Calculated properties

Task: estimate the PBEsol result for BaSrHf2O6 (Imm2) (on the lattice of BaSrTi2O6).
Answer: lowest optical phonon at the zone centre (negative if imaginary) -29.53 cm⁻¹, mean electronic relative permittivity 4.660 and long-wavelength refractive index (mean over directions) 2.159

Task: estimate the PBEsol result for ordered Hg0.5Zn0.5S (P3m1, trigonal) (under biaxial strain of -0.5% in the (10-10) plane).
Answer: lowest optical phonon at the zone centre (negative if imaginary) 37.43 cm⁻¹

Q: What does PET-OMAD-S (machine-learned potential) give for Sn2CdIn (Fm-3m)?
A: The lowest optical phonon at the zone centre (negative if imaginary) is 61.34 cm⁻¹.

Task: estimate the PBEsol result for ordered In0.2Ga0.6Al0.2P (R3m, rhombohedral) (under biaxial strain of +2.25% in the (0001) plane).
Answer: lowest optical phonon at the zone centre (negative if imaginary) 47.59 cm⁻¹

Q: What does PBE give for Li2NaAs (Fm-3m, cubic)?
A: The lowest optical phonon at the zone centre (negative if imaginary) is 146.8 cm⁻¹, the mean electronic relative permittivity is 8.094, the long-wavelength refractive index (mean over directions) is 2.845 and the birefringence (extraordinary less ordinary index) is 0.000.

Task: estimate the SevenNet-0 (machine-learned potential) result for ordered In0.25Ga0.75As (Amm2, orthorhombic).
Answer: lowest optical phonon at the zone centre (negative if imaginary) 52.22 cm⁻¹

Task: estimate the PBEsol result for ScYGaN3 (P3m1) (on the lattice of ScInGaN3).
Answer: lowest optical phonon at the zone centre (negative if imaginary) 112.7 cm⁻¹, mean electronic relative permittivity 9.844 and long-wavelength refractive index (mean over directions) 3.138

Q: What does rev-vdW-DF2 give for 1T-platinum diselenide (keeping the PtS2 lattice)?
A: The lowest optical phonon at the zone centre (negative if imaginary) is 166.1 cm⁻¹.

Q: What does MACE-MPA-0 (machine-learned potential) give for InPbTe2 (P4/mmm, tetragonal)?
A: The lowest optical phonon at the zone centre (negative if imaginary) is 23.39 cm⁻¹.

Task: estimate the PBE result for Yb2SO (P4/mmm) (remark: doubtful).
Answer: lowest optical phonon at the zone centre (negative if imaginary) -76.98 cm⁻¹

Q: What does PBE+D3(BJ) give for titanium disulfide (P-3m1, trigonal)?
A: The lowest optical phonon at the zone centre (negative if imaginary) is 169.5 cm⁻¹.

Task: estimate the PET-MAD-S 1.6 (machine-learned potential) result for InBAl2As4 (Pm, monoclinic).
Answer: lowest optical phonon at the zone centre (negative if imaginary) 70.26 cm⁻¹

Task: estimate the revPBE result for CsSnI2Br (P4/mmm, tetragonal) (under biaxial strain of +2.4% in the (001) plane).
Answer: lowest optical phonon at the zone centre (negative if imaginary) -66.88 cm⁻¹

Task: estimate the MACE-MPA-0 (machine-learned potential) result for Fe2PtNi (Pmmm, orthorhombic).
Answer: lowest optical phonon at the zone centre (negative if imaginary) 118.1 cm⁻¹

Task: estimate the PBE+D3(BJ) result for ordered MoS1.25Se0.75 (P3m1, trigonal).
Answer: lowest optical phonon at the zone centre (negative if imaginary) 21.49 cm⁻¹

Q: What does RPBE give for cuprite (cuprous oxide) (under biaxial strain of +2.4% in the (001) plane)?
A: The lowest optical phonon at the zone centre (negative if imaginary) is 67.72 cm⁻¹.

Q: What does PBEsol give for SnPbSeTe (P4/mmm, tetragonal)?
A: The lowest optical phonon at the zone centre (negative if imaginary) is -71.42 cm⁻¹.

Task: estimate the PET-OMat-S (machine-learned potential) result for ordered Cd0.75Zn0.25Se (Cmmm, orthorhombic).
Answer: lowest optical phonon at the zone centre (negative if imaginary) -66.59 cm⁻¹

Q: What does PBEsol give for Ge7Si (Pmm2) (+1.5% biaxial strain in the (100) plane)?
A: The lowest optical phonon at the zone centre (negative if imaginary) is 72.58 cm⁻¹.

Task: estimate the PBEsol result for rocksalt barium sulfide (Fm-3m, cubic) (+2% uniaxial deformation along [110], cell otherwise fixed).
Answer: lowest optical phonon at the zone centre (negative if imaginary) 134.2 cm⁻¹

Task: estimate the MACE-MPA-0 (machine-learned potential) result for SnSiSe4 (C2).
Answer: lowest optical phonon at the zone centre (negative if imaginary) -34.06 cm⁻¹

Task: estimate the PET-OMat-S+D3(BJ) (machine-learned potential) result for Ga2AlBAs4 (Pm).
Answer: lowest optical phonon at the zone centre (negative if imaginary) 47.81 cm⁻¹

Task: estimate the PET-OMat-S (machine-learned potential) result for V4HCl (P-1, triclinic).
Answer: lowest optical phonon at the zone centre (negative if imaginary) -445.4 cm⁻¹

Task: estimate the PBE+D3(BJ) result for MoSSe (P-6m2, hexagonal) (under 3 GPa).
Answer: lowest optical phonon at the zone centre (negative if imaginary) 43.39 cm⁻¹

Task: estimate the MACE-MPA-0 (machine-learned potential) result for CrSn2 (P6422) (remark: not the ground state).
Answer: lowest optical phonon at the zone centre (negative if imaginary) 29.91 cm⁻¹

Q: What does MACE-MPA-0 (machine-learned potential) give for ScGaO3 (R32, rhombohedral)?
A: The lowest optical phonon at the zone centre (negative if imaginary) is 156.1 cm⁻¹.

Q: What does PET-OMat-S (machine-learned potential) give for PtPd3Ge4 (Pm, monoclinic)?
A: The lowest optical phonon at the zone centre (negative if imaginary) is 69.13 cm⁻¹.

Q: What does PBE give for ordered Mg0.5Zn0.5S0.5Se0.5 (P3m1, trigonal) (under biaxial strain of -1.5% in the (0001) plane)?
A: The lowest optical phonon at the zone centre (negative if imaginary) is 61.38 cm⁻¹.

Q: What does PBEsol give for 2H-SiC (P63mc) (started as wurtzite)?
A: The lowest optical phonon at the zone centre (negative if imaginary) is 253.4 cm⁻¹ and the mean electronic relative permittivity is 7.156.
As measured, SiC (P63mc) has an electronic permittivity of 6.84 (2H, along c).

Task: estimate the GFN1-xTB (tight binding) result for GeSi5C6 (P31m) (on the lattice of SnSi5C6).
Answer: lowest optical phonon at the zone centre (negative if imaginary) 199.4 cm⁻¹

Q: What does GFN1-xTB (tight binding) give for Co3PdSi8 (Pmmm, orthorhombic)?
A: The lowest optical phonon at the zone centre (negative if imaginary) is 44.68 cm⁻¹.

Task: estimate the MACE-MPA-0+D3(BJ) (machine-learned potential) result for CaAl2HfO6 (R32, rhombohedral).
Answer: lowest optical phonon at the zone centre (negative if imaginary) -211.3 cm⁻¹